Simulation summary

Task: estimate the r²SCAN+rVV10 shifted to the HSE06 gap result for monoclinic Tl<sub>2</sub>CeAs<sub>2</sub>O<sub>6</sub> (space group C2/m).
Answer: static index of refraction (electronic only) 2.28, optical permittivity ε<sub>opt</sub> 5.21, refractive index at a wavelength of 589 nm 2.48, long-wavelength Δn 0.132, birefringence Δn at 589 nm 0.166 and direct-transition absorption onset at α = 1 × 10⁴ cm⁻¹ 2.24 eV

Q: What does r²SCAN+U shifted to the HSE06 gap give for orthorhombic YBiCr<sub>2</sub>O<sub>8</sub> (space group F222)?
A: The static index of refraction (electronic only) is 2.47, the optical permittivity ε<sub>opt</sub> is 6.12, the refractive index at a wavelength of 589 nm is 2.36, the long-wavelength Δn is 0.543, the birefringence Δn at 589 nm is 0.104 and the direct-transition absorption onset at α = 1 × 10⁴ cm⁻¹ is 1.70 eV.

Q: What does r²SCAN+rVV10 shifted to the HSE06 gap give for C14H17N3O3 (space group P-1)?
A: The static index of refraction (electronic only) is 1.81, the optical permittivity ε<sub>opt</sub> is 3.28, the refractive index at a wavelength of 589 nm is 1.89, the long-wavelength Δn is 0.437, the birefringence Δn at 589 nm is 0.568 and the direct-transition absorption onset at α = 1 × 10⁴ cm⁻¹ is 2.47 eV.

Task: estimate the r²SCAN shifted to the HSE06 gap result for La10S19 (space group P42/n).
Answer: static index of refraction (electronic only) 2.68, optical permittivity ε<sub>opt</sub> 7.21, refractive index at a wavelength of 589 nm 2.94, long-wavelength Δn 0.149, birefringence Δn at 589 nm 0.238 and direct-transition absorption onset at α = 1 × 10⁴ cm⁻¹ 2.55 eV

Task: estimate the r²SCAN shifted to the HSE06 gap result for orthorhombic SrSbO<sub>2</sub>Br (space group Cmcm).
Answer: static index of refraction (electronic only) 2.02, optical permittivity ε<sub>opt</sub> 4.06, refractive index at a wavelength of 589 nm 2.07, long-wavelength Δn 0.107, birefringence Δn at 589 nm 0.115 and Abbe value 27

Task: estimate the r²SCAN+rVV10 shifted to the HSE06 gap result for triclinic C<sub>10</sub>H<sub>6</sub>BrN<sub>3</sub>S (space group P-1).
Answer: static index of refraction (electronic only) 1.94, optical permittivity ε<sub>opt</sub> 3.76, refractive index at a wavelength of 589 nm 2.04, long-wavelength Δn 0.656, birefringence Δn at 589 nm 0.806 and Abbe value 11

Task: estimate the r²SCAN+rVV10 shifted to the HSE06 gap result for triclinic C<sub>26</sub>H<sub>36</sub>N<sub>2</sub>O<sub>6</sub>P<sub>2</sub> (space group P-1).
Answer: static index of refraction (electronic only) 1.65, optical permittivity ε<sub>opt</sub> 2.72, refractive index at a wavelength of 589 nm 1.67, long-wavelength Δn 0.141, birefringence Δn at 589 nm 0.156 and Abbe value 40

Q: What does r²SCAN+rVV10 shifted to the HSE06 gap give for orthorhombic niobium oxytrifluoride (space group Immm)?
A: The static index of refraction (electronic only) is 1.92, the optical permittivity ε<sub>opt</sub> is 3.68, the refractive index at a wavelength of 589 nm is 1.98, the long-wavelength Δn is 0.608, the birefringence Δn at 589 nm is 0.709 and the Abbe value is 19.

Task: estimate the r²SCAN+rVV10 shifted to the HSE06 gap result for triclinic C<sub>13</sub>H<sub>12</sub>N<sub>2</sub>O<sub>4</sub>S<sub>2</sub> (space group P-1).
Answer: static index of refraction (electronic only) 1.81, optical permittivity ε<sub>opt</sub> 3.26, refractive index at a wavelength of 589 nm 1.87, long-wavelength Δn 0.330, birefringence Δn at 589 nm 0.387 and Abbe value 17

Q: What does r²SCAN+U+rVV10 shifted to the HSE06 gap give for orthorhombic (NH<sub>4</sub>)<sub>2</sub>VOF<sub>4</sub> (space group Pna2<sub>1</sub>)?
A: The static index of refraction (electronic only) is 1.58, the optical permittivity ε<sub>opt</sub> is 2.48, the refractive index at a wavelength of 589 nm is 1.59, the long-wavelength Δn is 0.046, the birefringence Δn at 589 nm is 0.050 and the Abbe value is 53.

Task: estimate the r²SCAN shifted to the HSE06 gap result for rhombohedral antimony(III) sulfate (space group R-3c).
Answer: static index of refraction (electronic only) 1.76, optical permittivity ε<sub>opt</sub> 3.09, refractive index at a wavelength of 589 nm 1.79, long-wavelength Δn 0.021, birefringence Δn at 589 nm 0.024 and Abbe value 34

Task: estimate the r²SCAN+U shifted to the HSE06 gap result for NiIn2TiO6 (space group R3).
Answer: static index of refraction (electronic only) 2.14, optical permittivity ε<sub>opt</sub> 4.58, refractive index at a wavelength of 589 nm 2.21, long-wavelength Δn 0.063, birefringence Δn at 589 nm 0.070 and Abbe value 23

Task: estimate the r²SCAN shifted to the HSE06 gap result for BaLa2F8 (space group C2/m).
Answer: static index of refraction (electronic only) 1.57, optical permittivity ε<sub>opt</sub> 2.47, refractive index at a wavelength of 589 nm 1.58, long-wavelength Δn 0.020, birefringence Δn at 589 nm 0.020 and Abbe value 100

Task: estimate the r²SCAN+rVV10 shifted to the HSE06 gap result for triclinic C<sub>9</sub>H<sub>10</sub>ClCuNO<sub>3</sub>P (space group P-1).
Answer: static index of refraction (electronic only) 1.84, optical permittivity ε<sub>opt</sub> 3.40, refractive index at a wavelength of 589 nm 1.92, long-wavelength Δn 0.431, birefringence Δn at 589 nm 0.513 and Abbe value 14

Q: What does r²SCAN+rVV10 shifted to the HSE06 gap give for monoclinic Ba<sub>3</sub>NS (space group C2/c)?
A: The static index of refraction (electronic only) is 3.12, the optical permittivity ε<sub>opt</sub> is 9.75, the refractive index at a wavelength of 589 nm is 2.52, the long-wavelength Δn is 0.327, the birefringence Δn at 589 nm is 0.413 and the direct-transition absorption onset at α = 1 × 10⁴ cm⁻¹ is 0.46 eV.

Q: What does r²SCAN shifted to the HSE06 gap with spin–orbit coupling give for tetragonal K<sub>2</sub>AtF (space group P4/nmm)?
A: The static index of refraction (electronic only) is 1.73, the optical permittivity ε<sub>opt</sub> is 3.00, the refractive index at a wavelength of 589 nm is 1.78, the long-wavelength Δn is 0.027, the birefringence Δn at 589 nm is 0.034 and the Abbe value is 20.